amorphous In-Ga-Zn oxide (In:Ga:Zn = 3:1:2), O atom (bonded to 2 In and 2 Zn; 3.76 Å from the defect) at an O vacancy (charge 0; the missing O was bonded to 3 In; nearest metals In at 1.3 Å, In at 1.9 Å, In at 2.6 Å, In at 3.6 Å and Zn at 3.8 Å) by r²SCAN (remark: not checked against measurements; a learned potential made the glass; with the core hole its sign may differ) -> initial-state ΔBE(O 1s) vs. the O mean in the defect-free film -0.09 eV, defect-induced initial-state shift in the O 1s binding energy of the same atom -0.06 eV
MgO, point defect C_O, ground-state configuration in each charge state by r²SCAN (remark: the supercell may bias an open shell's anisotropy; not checked against measurements) -> dE_f/dε for biaxial strain in the (001) plane, tension positive, q = 0 -98 meV/%, rate of change of the formation energy with uniaxial-stress tensile strain along [110], q = 0, lowest value over orientations -72 meV/%, highest slope of formation energy vs. tensile strain among defect orientations, uniaxial stress along [110], charge 0 -21 meV/%
rearranged form of bare β-Ga2O3(010), after replacing 0.7 O per nm² by S, reaction O(surface) + H2S(g) → S(surface) + H2O(g), A = 1.37 nm² per surface cell by rev-vdW-DF2//r2SCAN+rVV10 (remark: not checked against measurements) -> ΔEr averaged over coverage from 0 to this value -1.28 eV
Fe(C2H4NO2)(OH)(H2O)3⁺ (aq), octahedral, sextet, ligand bound by 1 amine N and 1 carboxyl O; ligand, in any protonation state: glycinate by B3LYP-D4/C-PCM with no outer waters -> O-H bond distance (most positive H) 0.972 Å, ZPE 409.6 kJ/mol, ligancy of Fe 6
gaseous FeH(CO)3⁺, triplet, cation of: tricarbonylhydridoiron by ωB97X-D3(BJ) -> iron–hydrogen distance 1.521 Å, shortest distance from the central iron atom to a ligand carbon atom 1.893 Å, maximum centre-to-ligand Fe–C distance 2.057 Å, C-Fe-C bond angle (min.) 98 degrees, widest angle at iron between two Fe–C bonds 162 degrees, smallest C–Fe–H valence angle 79 degrees
gaseous BH2(vinyl)⁺, doublet, cation of: vinylborane by ωB97X-D3(BJ) -> q_Hirshfeld(B) 0.30 e, minimum Hirshfeld atomic charge among terminal H atoms on the central B 0.02 e, highest Hirshfeld charge on a terminal H atom bonded to the central B 0.03 e, Hirshfeld charge on the vinyl group 0.65 e, Hirshfeld spin on B 0.06, lowest Hirshfeld spin on a single terminal H at the B centre 0.02
reaction Ni(iPr-dad)2(g) + 4 SiH2Cl2(g) → NiSi2(s) + 4 CH3C(CH2)NH2(g) + 2 SiCl2(g) + 2 C2H4(g) + 4 HCl(g), iPr-dad: 1,4-diisopropyl-1,4-diazabutadiene by ωB97M(2) with measured sublimation enthalpies and rev-vdW-DF2's formation energy of the solid (remark: the same calculation in ωB97M-V missed its lab check) -> enthalpy change of the reaction at 298 K 6.56 eV
isolated neutral Sr–Ba diatomic system, lowest electronic state found, unrestricted calculation by scalar-relativistic r2SCAN -> expectation value of S² at a separation of 3.75 Å 1.21
low-density a-InGaZnO4 model with ρ = 4.75 g·cm⁻³, In atom (with a share of the trapped electrons; neighbours O at 2.13, 2.20, 2.25 and 2.26 Å; nearest metal Zn at 2.61 Å; 2.6 Å from the defect) at interstitial H (charge -1; as a hydroxyl; nearest metals Zn at 2.3 Å, Ga at 2.3 Å, In at 2.6 Å, In at 2.8 Å and In at 2.8 Å) by HSE06 on r2SCAN geometries (remark: such values missed their lab check, which had only other elements; a learned potential made the glass; it may ionize in a larger cell; metals trap two of the electrons, and in HSE06 such forms are almost never as stable as charge +1; includes a lasting rearrangement of the glass) -> indium-115 quadrupolar coupling C_Q -264 MHz, EFG asymmetry parameter η 0.57
β-Ga2O3 (C2/m) with Br on 5.56% of the O sites (3.2×10²¹ cm⁻³), periodic array of neutral dopants, site beside 3 Ga (1 of them tetrahedral), at the undoped r2SCAN lattice, no spin-orbit coupling by r²SCAN (remark: not checked against measurements; forms that distort the whole host were lower) -> number of free electrons donated by each dopant atom 1
subsurface H_i in Cu(111), 2.0 H nm⁻², minimum-energy subsurface site no deeper than 2.15 Å by rev-vdW-DF2 -> H height above the topmost atoms of the clean surface -0.83 Å, H–Cu NN distance 1.76 Å, net charge on hydrogen (Bader partitioning) -0.22 e
P21/c monoclinic ZrO2 with cation-site Al (12.5%) and anion-site F (6.25%), relaxed lattice parameters and positions (zero stress), one Zr28Al4O60F4 SQS, no configurational averaging by HSE06 on r2SCAN+rVV10 geometries (remark: not checked against measurements; the polar phase is strongly distorted; a more distorted form of the stress-free polar phase is lower) -> highest occupied level relative to that of the polar Pca2_1 phase, aligned at the anions 0.05 eV, ΔE_CBM vs polar Pca21 phase (anion alignment) -0.21 eV